Calculated properties

Si0.5Ge0.5(100)-(2×1), with one H on each dimer atom versus amorphous SiO2 with 4.1 OH per nm², initial uptake of AsH3 with no inhibitor, precursor at 10 Pa
functional: transition-state theory on rev-vdW-DF2//r2SCAN+rVV10 (no better than guessing on published processes)
remark: this method missed its lab check on sticking probabilities; first steps on ideal surfaces, not a film's selectivity; one patch of a glass that a learned potential made; the limits are for a further step that takes 1 s or no time; the slab has a lower form; this approach missed its lab check on selectivity
lower-bound Δlog₁₀(uptake rate) at 400 °C (H-terminated SiGe minus SiO2): 2.8
lower-bound Δlog₁₀(uptake rate) at 500 °C (H-terminated SiGe minus SiO2): 2.5
lower-bound Δlog₁₀(uptake rate) at 600 °C (H-terminated SiGe minus SiO2): 2.2
log10 uptake rate ratio (H-terminated SiGe over SiO2, 400 °C, upper bound): 5.5
log10 uptake rate ratio (H-terminated SiGe over SiO2, 500 °C, upper bound): 4.8
log10 uptake rate ratio (H-terminated SiGe over SiO2, 600 °C, upper bound): 4.3